Calculated properties

crystal & space group & method & result \\
\hline
Ca2Au8Zn3Ga & C222 & r2SCAN meta-GGA & interband ε2 (0.5 eV) 83; interband ε2 (0.75 eV) 55; interband ε2 (1 eV) 37; interband ε2 (1.25 eV) 27; interband ε2 (1.5 eV) 27; interband ε2 (2 eV) 18 \\
Ir$_{5}$Al & #65 & r2SCAN meta-GGA & interband ε2 (3 eV) 22; interband ε2 (5 eV) 8.6 \\
Ba2NiCuP2 & P-6m2 & r2SCAN meta-GGA & interband ε2 (3 eV) 5.1; interband ε2 (5 eV) 6.5 \\
La8Ag2Sn & C2/m & r2SCAN meta-GGA & interband ε2 (0.5 eV) 89; interband ε2 (0.75 eV) 62; interband ε2 (1 eV) 48; interband ε2 (1.25 eV) 42; interband ε2 (1.5 eV) 32; interband ε2 (2 eV) 18 \\